Computed values

1. SrPd4Si (space group P6/mmm): r2SCAN magnetic moment 0.00 μB/atom
2. CrGaF6 (space group R-3): r²SCAN+U magnetic moment 0.38 μB/atom
3. Ba6N3Br2F (space group C2/m): r2SCAN magnetic moment 0.00 μB/atom
4. Ga2CoMn3V2 (space group R3m): r2SCAN magnetic moment 0.96 μB/atom
5. MoTi3C4 (space group R-3m): r2SCAN magnetic moment 0.00 μB/atom
6. Ti3NbC2 (space group R-3m): r2SCAN magnetic moment 0.00 μB/atom
7. KOH (space group Cmc21): r²SCAN+rVV10 magnetic moment 0.00 μB/atom
8. BaSi7N10 (space group Pc): r2SCAN magnetic moment 0.00 μB/atom
9. Y2CaO (space group R-3m): r2SCAN magnetic moment 0.00 μB/atom
10. AlNi5Fe2 (space group P4/mmm): r2SCAN magnetic moment 1.02 μB/atom
11. Ni3P (space group Pm-3m): r2SCAN (remark: the magnetic order is undecided) magnetic moment 0.33 μB/atom
12. WSi (space group P4/nmm): r2SCAN magnetic moment 0.00 μB/atom
13. Cu2AgSbS4 (space group I-42m): r2SCAN magnetic moment 0.00 μB/atom
14. V8Ni2O15 (space group C2/c): r²SCAN+U magnetic moment 0.40 μB/atom
15. rhombohedral FeLaO3: HSE06 magnetic moment 0.00 μB/atom [measured: FeLaO3 (orthorhombic perovskite, Pnma): saturation moment per atom 0.0088 μB (single crystal, in a saturating field, weak ferromagnetic moment of canted antiferromagnet, bulk)]
16. AlSrSiN3 (space group P21): HSE06 magnetic moment 0.00 μB/atom